{"formula": "cubic Dy₂O₃", "case": "Ti at an interstitial site (Tiᵢ)", "xc": "r2SCAN", "remark": "the spin is unsure; a lower state may be missing; 4f moments left out", "local moment on the Ti atom (charge +2, in its PAW sphere) [μB]": 1.47, "local moment on the Ti atom (charge +1, in its PAW sphere) [μB]": 1.96, "local moment on the Ti atom (charge 0, in its PAW sphere) [μB]": 1.42}
{"formula": "sapphire (Al₂O₃)", "case": "Y–Ca defect pair (Y(Al)–Ca(Al)), charge 0, spin 1/2, about C1 symmetry, nucleus: Y with 8 O at 2.07 to 3.00 Å, part of the defect, 4.13 Å from the atom with the most spin", "xc": "HSE06", "net spin on the atom (in its Voronoi cell) [electrons]": 0.011, "net s spin on the atom (in its PAW sphere) [electrons]": 0.002, "net p spin on the atom (in its PAW sphere) [electrons]": 0.018, "net d spin on the atom (in its PAW sphere) [electrons]": 0.012, "net f spin on the atom (in its PAW sphere) [electrons]": 0.004}
{"formula": "the reaction Si2Cl6* → 2 SiCl3* on Si-terminated tetragonal MoSi2(112) precovered with 12.1 F per nm²", "case": "1.24 nm² cell", "xc": "harmonic transition-state theory on r²SCAN+rVV10//rev-vdW-DF2", "remark": "the same calculation in rev-vdW-DF2 missed its lab check on clean surfaces' barriers; the surface itself rearranges; may include a further rebuilding of the surface; only an estimate, as no saddle converged; may be too fast, as any rise to the separated fragments isn't counted", "log10 of the forward rate constant in s⁻¹ (200 °C)": -18.4, "log10 of the forward rate constant in s⁻¹ (300 °C)": -12.7, "log10 of the forward rate constant in s⁻¹ (400 °C)": -8.8, "log10 of the reaction probability per collision from the gas (300 °C, if the layer doesn't block it)": -24.1}
{"formula": "NH₂/NH-terminated β-Si₃N₄(0001) (6.0 and 6.0 nm⁻², respectively)", "case": "reaction N-H* + SiMe2Cl2 → N-SiMe2Cl* + HCl (first ligand exchange), in-plane supercell area of 1.50 nm²", "xc": "HSE06-D3(BJ)//r²SCAN+rVV10", "remark": "r2SCAN+rVV10 missed its lab check on barriers; other bonds change too", "reverse barrier (from the adsorbed products) [eV]": 1.35, "overall barrier (largest rise from any state to a later one, desorption included) [eV]": 1.12}
{"formula": "AlN in the NaCl (B1) structure containing 4.17% gallium and 4.17% lanthanum on the metal sites", "case": "fully relaxed, single Al₄₄Ga₂La₂N₄₈ SQS", "xc": "PBEsol", "remark": "the same calculation in HSE06 missed its lab check", "calculated band gap (counting any defect levels) [eV]": 3.48}
{"formula": "orthorhombic Si₂Zr", "sg": "Cmcm, orthorhombic", "case": "Bi at the Si position (Bi(Si)), most favorable crystallographically distinct site", "xc": "optB86b-vdW on r²SCAN geometries", "remark": "not checked against measurements", "solution energy (against bulk Bi and bulk Si) [eV]": 1.83}
{"formula": "the reaction CH3OH* → CH3* + OH* on Mo(110) precovered with 1.7 C6H6 per nm²", "case": "1.75 nm² cell", "xc": "rev-vdW-DF2", "remark": "the program warned about an electronic state", "C-O distance in the transition state (breaking bond) [Å]": 2.11, "magnitude of the transition state's imaginary frequency (rigid slab) [cm-1]": 403, "net Bader charge on the adsorbate in the transition state [e]": -0.48, "zero-point correction to the forward barrier [eV]": -0.16}
{"formula": "rutile O₂Ti", "sg": "P4₂/mnm, tetragonal", "case": "Ni at the Ti position (Ni(Ti))", "xc": "HSE06", "remark": "this charge state isn't settled", "distance from the Ni atom to its nearest neighbour, O (charge +2) [Å]": 1.82, "displacement of the Ni atom from the lattice site (charge +2) [Å]": 0.18}